Computed values

When an O atom (neighbours Ga at 1.81 Å (which has 4 O), Zn at 1.95 Å (4 O), Zn at 1.95 Å (4 O); 3.22 Å from the defect) at an O vacancy (charge 0; the missing O was bonded to 1 Ga and 3 Zn; nearest metals Zn at 1.4 Å, Zn at 1.8 Å, Zn at 1.9 Å, Ga at 3.0 Å and Zn at 3.4 Å) in amorphous gallium zinc oxide with an atomic Ga:Zn ratio of 1:5 is calculated with LAK with a full core hole on r²SCAN geometries (remark: such values missed their lab check; a learned potential made the glass; includes a lasting rearrangement of the glass), the E_onset(with defect) − E_onset(without defect) for the same atom's O K-edge absorption is -0.42 eV and the E_centroid(with defect) − E_centroid(without defect) for the same atom's O K-edge absorption is -0.08 eV.

We ran r²SCAN with a full core hole on the O atom (of those within 4 Å) whose 1s level changes most at an O vacancy (charge +2) in amorphous indium zinc oxide with an atomic In:Zn ratio of 2:1 (remark: such values missed their lab check; a learned potential made the glass; some sites aren't minima in HSE06; some sites include a lasting rearrangement of the glass) and found that its average defect-induced shift in the oxygen K-edge absorption onset over 35 sites, each referenced to the same atom without the defect is -0.22 eV, its defect-induced shift of the O K-edge XAS onset for the same atom (lowest of 35 sites) is -1.20 eV, its change in onset energy of an atom's O K-edge absorption on introducing the defect, highest of 35 sites is 0.49 eV, its spread (1 s.d.) of the X-ray absorption onset shift at the oxygen K edge among 35 sites is 0.36 eV, its O K-edge onset shift relative to the same atom without the defect, averaged over the 4 sites bonded to 2 In and 1 Zn is -0.25 eV and its O K-edge onset shift relative to the same atom without the defect, averaged over the 3 sites bonded to 2 In and 2 Zn is -0.20 eV.

We ran r²SCAN with half a core hole on an O atom (neighbours Ga at 1.98 Å (which has 4 O), In at 2.15 Å (5 O), In at 2.22 Å (5 O), In at 2.27 Å (5 O); 2.7 Å from the defect) at an O vacancy (charge 0; the missing O was bonded to 4 In; nearest metals In at 1.5 Å, In at 2.2 Å, In at 2.2 Å, In at 2.5 Å and In at 3.7 Å) in amorphous indium gallium oxide with an atomic In:Ga ratio of 3:1 (remark: such values missed their lab check; a learned potential made the glass) and found that its E_onset(with defect) − E_onset(without defect) for the same atom's O K-edge absorption is -0.87 eV and its E_centroid(with defect) − E_centroid(without defect) for the same atom's O K-edge absorption is -0.17 eV.

We ran r²SCAN with half a core hole on an O atom (neighbours Ga at 1.81 Å (which has 4 O), Ga at 1.90 Å (3 O), Zn at 1.96 Å (4 O); 3.1 Å from the defect) at an O vacancy (charge 0; the missing O was bonded to 3 Ga; nearest metals Ga at 1.5 Å, Ga at 1.5 Å, Ga at 2.4 Å, Ga at 2.9 Å and Ga at 3.3 Å) in amorphous Ga-Zn oxide (Ga:Zn = 5:1) (remark: such values missed their lab check; a learned potential made the glass) and found that its E_onset(with defect) − E_onset(without defect) for the same atom's O K-edge absorption is -0.49 eV and its E_centroid(with defect) − E_centroid(without defect) for the same atom's O K-edge absorption is -0.01 eV.

We ran r²SCAN with half a core hole on an O atom (neighbours Zn at 1.86 Å (which has 2 O), Zn at 1.90 Å (4 O), Zn at 2.05 Å (4 O), Zn at 2.10 Å (4 O); 2.67 Å from the defect) at an O vacancy (charge 0; the missing O was bonded to 1 Ga and 3 Zn; nearest metals Zn at 1.4 Å, Ga at 1.7 Å, Zn at 2.5 Å, Zn at 2.7 Å and Zn at 2.8 Å) in amorphous gallium zinc oxide with an atomic Ga:Zn ratio of 1:2 (remark: such values missed their lab check; a learned potential made the glass) and found that its E_onset(with defect) − E_onset(without defect) for the same atom's O K-edge absorption is -0.27 eV and its E_centroid(with defect) − E_centroid(without defect) for the same atom's O K-edge absorption is -0.24 eV.

We ran r²SCAN with half a core hole on an O atom (neighbours Ga at 1.87 Å (which has 4 O), Zn at 1.95 Å (4 O), In at 2.07 Å (4 O); 3.2 Å from the defect) at an O vacancy (charge +2; the missing O was bonded to 1 In and 2 Ga; nearest metals In at 1.9 Å, Ga at 2.2 Å, Ga at 2.7 Å, Ga at 3.4 Å and Ga at 3.5 Å) in In-Ga-Zn oxide (amorphous, 3:2:1 metal atomic ratio) (remark: such values missed their lab check; a learned potential made the glass; includes a lasting rearrangement of the glass) and found that its E_onset(with defect) − E_onset(without defect) for the same atom's O K-edge absorption is 0.70 eV and its E_centroid(with defect) − E_centroid(without defect) for the same atom's O K-edge absorption is -0.25 eV.

We ran LAK with a full core hole on r²SCAN geometries on an O atom (neighbours Zn at 1.97 Å (which has 4 O), Zn at 1.98 Å (4 O), Zn at 1.99 Å (4 O), In at 2.10 Å (5 O); 3.58 Å from the defect) at an O vacancy (charge +2; the missing O was bonded to 1 In and 2 Zn; nearest metals In at 2.1 Å, Zn at 2.3 Å, Zn at 2.4 Å, Zn at 3.1 Å and Zn at 3.1 Å) in amorphous In-Zn oxide (In:Zn = 1:5) (remark: such values missed their lab check; a learned potential made the glass) and found that its E_onset(with defect) − E_onset(without defect) for the same atom's O K-edge absorption is -0.23 eV and its E_centroid(with defect) − E_centroid(without defect) for the same atom's O K-edge absorption is 0.00 eV.

When an O atom (neighbours Ga at 1.80 Å (which has 4 O), Ga at 1.85 Å (4 O), Zn at 2.00 Å (4 O); 3.36 Å from the defect) at an O vacancy (charge +2; the missing O was bonded to 2 Ga and 1 Zn; nearest metals Zn at 2.6 Å, Ga at 2.9 Å, Ga at 3.0 Å, Ga at 3.1 Å and Ga at 3.2 Å) in amorphous Ga-Zn oxide (Ga:Zn = 2:1) is calculated with LAK with a full core hole on r²SCAN geometries (remark: such values missed their lab check; a learned potential made the glass), the E_onset(with defect) − E_onset(without defect) for the same atom's O K-edge absorption is -0.01 eV and the E_centroid(with defect) − E_centroid(without defect) for the same atom's O K-edge absorption is -0.06 eV.

We ran LAK with a full core hole on r²SCAN geometries on an O atom (neighbours Ga at 1.87 Å (which has 4 O), Zn at 1.95 Å (4 O), Zn at 2.24 Å (5 O), In at 2.26 Å (6 O); 2.58 Å from the defect) at an O vacancy (charge +2; the missing O was bonded to 1 In, 1 Ga and 2 Zn; nearest metals Zn at 2.2 Å, Zn at 2.4 Å, Ga at 2.5 Å, In at 2.6 Å and Ga at 3.5 Å) in amorphous InGaZnO4 (remark: such values missed their lab check; a learned potential made the glass) and found that its E_onset(with defect) − E_onset(without defect) for the same atom's O K-edge absorption is -0.39 eV and its E_centroid(with defect) − E_centroid(without defect) for the same atom's O K-edge absorption is -0.12 eV.

We ran LAK with a full core hole on r²SCAN geometries on an O atom (neighbours Ga at 1.88 Å (which has 4 O), In at 2.13 Å (5 O), In at 2.23 Å (5 O), In at 2.53 Å (6 O); 1.82 Å from the defect) at an O vacancy (charge +2; the missing O was bonded to 1 In and 2 Ga; nearest metals Ga at 2.1 Å, Ga at 2.2 Å, In at 2.3 Å, Ga at 3.2 Å and In at 3.5 Å) in amorphous indium gallium oxide with an atomic In:Ga ratio of 2:1 (remark: such values missed their lab check; a learned potential made the glass) and found that its E_onset(with defect) − E_onset(without defect) for the same atom's O K-edge absorption is 0.45 eV and its E_centroid(with defect) − E_centroid(without defect) for the same atom's O K-edge absorption is -0.47 eV.

When an O atom (of a hydroxyl; neighbours Zn at 2.06 Å (which has 4 O), In at 2.28 Å (5 O), In at 2.38 Å (5 O); H at 0.981 Å; 0.98 Å from the defect) at interstitial H (charge +1; as a hydroxyl; nearest metals Zn at 2.4 Å, In at 2.7 Å, In at 2.7 Å, Zn at 2.9 Å and Zn at 3.0 Å) in amorphous In-Ga-Zn oxide (In:Ga:Zn = 2:1:3) is calculated with r²SCAN with a full core hole (remark: such values missed their lab check; a learned potential made the glass), the E_onset(with defect) − E_onset(without defect) for the same atom's O K-edge absorption is 1.70 eV and the E_centroid(with defect) − E_centroid(without defect) for the same atom's O K-edge absorption is 0.64 eV.

When an O atom (of a hydroxyl; neighbours Ga at 1.88 Å (which has 4 O), Ga at 1.92 Å (5 O); H at 0.981 Å; 0.98 Å from the defect) at interstitial H (charge +1; as a hydroxyl; nearest metals Ga at 2.4 Å, Ga at 2.6 Å, Ga at 2.8 Å, In at 3.1 Å and Zn at 3.1 Å) in In-Ga-Zn oxide (amorphous, 2:1:1 metal atomic ratio) is calculated with r²SCAN with a full core hole (remark: such values missed their lab check; a learned potential made the glass), the E_onset(with defect) − E_onset(without defect) for the same atom's O K-edge absorption is 1.93 eV and the E_centroid(with defect) − E_centroid(without defect) for the same atom's O K-edge absorption is 1.14 eV.

We ran r²SCAN with half a core hole on an O atom (of a hydroxyl; neighbours Zn at 1.96 Å (which has 4 O), Zn at 2.01 Å (4 O), In at 2.28 Å (6 O); H at 0.981 Å; 0.98 Å from the defect) at interstitial H (charge +1; as a hydroxyl; nearest metals Zn at 2.5 Å, Zn at 2.5 Å, Ga at 2.5 Å, In at 2.7 Å and In at 3.2 Å) in amorphous In-Ga-Zn oxide (In:Ga:Zn = 2:1:2) (remark: such values missed their lab check; a learned potential made the glass) and found that its E_onset(with defect) − E_onset(without defect) for the same atom's O K-edge absorption is 2.91 eV and its E_centroid(with defect) − E_centroid(without defect) for the same atom's O K-edge absorption is 1.32 eV.

We ran LAK with a full core hole on r²SCAN geometries on an O atom (neighbours Ga at 1.85 Å (which has 4 O), Ga at 1.87 Å (4 O), Zn at 1.89 Å (4 O); 3.71 Å from the defect) at an O vacancy (charge 0; the missing O was bonded to 2 Ga and 1 Zn; nearest metals Zn at 1.5 Å, Ga at 1.8 Å, Ga at 2.1 Å, Zn at 3.1 Å and Zn at 3.3 Å) in In-Ga-Zn oxide (amorphous, 1:1:2 metal atomic ratio) (remark: such values missed their lab check; a learned potential made the glass; includes a lasting rearrangement of the glass) and found that its E_onset(with defect) − E_onset(without defect) for the same atom's O K-edge absorption is -0.05 eV and its E_centroid(with defect) − E_centroid(without defect) for the same atom's O K-edge absorption is 0.39 eV.

We ran r²SCAN with half a core hole on an O atom (neighbours Zn at 2.02 Å (which has 4 O), Zn at 2.06 Å (4 O), Zn at 2.08 Å (4 O), In at 2.13 Å (5 O); 2.32 Å from the defect) at an O vacancy (charge +2; the missing O was bonded to 3 In and 2 Zn; nearest metals Zn at 2.2 Å, In at 2.4 Å, In at 2.4 Å, Zn at 2.4 Å and In at 2.6 Å) in amorphous indium zinc oxide with an atomic In:Zn ratio of 1:2 (remark: such values missed their lab check; a learned potential made the glass) and found that its E_onset(with defect) − E_onset(without defect) for the same atom's O K-edge absorption is 0.35 eV and its E_centroid(with defect) − E_centroid(without defect) for the same atom's O K-edge absorption is -0.24 eV.

When an O atom (neighbours Ga at 1.86 Å (which has 4 O), Ga at 2.04 Å (5 O), Zn at 2.14 Å (5 O), In at 2.41 Å (6 O); 2.33 Å from the defect) at an O vacancy (charge +2; the missing O was bonded to 2 Ga and 1 Zn; nearest metals Ga at 2.0 Å, Zn at 2.2 Å, Ga at 2.2 Å, Ga at 2.9 Å and Ga at 2.9 Å) in In-Ga-Zn oxide (amorphous, 1:3:2 metal atomic ratio) is calculated with LAK with a full core hole on r²SCAN geometries (remark: such values missed their lab check; a learned potential made the glass), the E_onset(with defect) − E_onset(without defect) for the same atom's O K-edge absorption is 0.16 eV and the E_centroid(with defect) − E_centroid(without defect) for the same atom's O K-edge absorption is -0.14 eV.